DFT results

nickel stannate (NiSnO3) [R-3] by r2SCAN+U+rVV10 -> largest atomic moment 1.71 μB, magnetisation 0.00 T, lead of parallel spins over the best other order -2 meV per magnetic atom
Hg2Mo3I8 [P-1] by r2SCAN+rVV10 -> net magnetic moment 0.0 μB per atom
pyrochlore samarium pyrogermanate, V_O defect by the study of a defect (r2SCAN, against HSE06's band edges) -> defect's formation energy in mid-gap, under the growth that favours it 0.36 eV
Ti2BC [C2/m] by r²SCAN -> shear modulus 166 GPa, Young's modulus 393 GPa
RbInO2 [I-42d] by r2SCAN+rVV10 -> volume 19 Å³ per atom
FrAsS3 [Immm] by r2SCAN+rVV10 -> formation energy -0.6 eV per atom
Er3CoI3 [P2_1/m] by r2SCAN+rVV10 -> formation energy -1.0 eV per atom
Ta2NbCdP2S2 [Pmn2_1] by r²SCAN -> net magnetic moment 0.0 μB per atom
Ba3MgAu5 [Pmmn] by r²SCAN -> bulk modulus 44 GPa
MgNiW4N8 [P2/m] by r²SCAN -> largest atomic moment 0.55 μB, magnetisation 0.00 T, size of the spin polarisation at Fermi level 0.00 %, lead of parallel spins over the best other order -9 meV per magnetic atom
(100)-oriented Mg2SnIrSbO8 surface [C2] by r²SCAN -> ionization potential 4.6 eV
BaLuGaO2Se2 [Pnma] by r2SCAN+rVV10 -> density 6.11 g/cm³, energy above competing phases 232 meV/atom, cohesive energy 5.28 eV/atom
Li2MgHfO4 [P2/c] by r²SCAN -> net magnetic moment 0.0 μB per atom
Ir10Au22Be15 [P2/m], compare: mixture by LDA against the same mixture relaxed again -> energy in LDA above the mixture of its competing phases 11 meV per atom
Fe7Rh2Ga [P4/mmm] by r²SCAN -> largest atomic moment 3.15 μB, magnetisation 1.90 T, size of the spin polarisation at Fermi level 51 %, lead of parallel spins over the best other order 15 meV per magnetic atom
(0001)-oriented YSiTe3 surface [R-3] by r2SCAN+rVV10 -> semilocal ionisation energy 5.97 eV, semilocal electron affinity 4.71 eV
KSr2Ta4Ru8Sn4 [P4/mmm] by r2SCAN+rVV10 -> density 9.01 g/cm³, energy above competing phases 44 meV/atom, cohesive energy 5.97 eV/atom, states at Fermi level 0.29 per eV per atom
SrY11Zn2S10 [P4/nmm] by r²SCAN -> bulk modulus 84 GPa
Na2AgSbO4 [P2/c] by PBEsol -> bulk modulus 63 GPa
NaSnOF3 [P2_1/c] by derived from HSE06, and from the study of self-trapping (r2SCAN, with the carrier's self-interaction removed), with any spin-orbit correction -> computed band gap, with any spin-orbit shift, less the depth of the self-trapped hole's level 1.73 eV
Li3NdAs2 [P-3m1] by HSE06 (remark: 4f levels left out) -> computed band gap 0.5 eV
(11-20)-oriented delta-Ni2Al3 surface, spin polarization neglected by r²SCAN -> work function 4.8 eV
Ag7V8O24 [P2] by r²SCAN -> volume 15 Å³ per atom
(103)-oriented Ag3SbSe4 surface [I-42m] by r2SCAN+rVV10 (remark: perhaps lowered by a distortion) -> surface energy 0.4 J/m²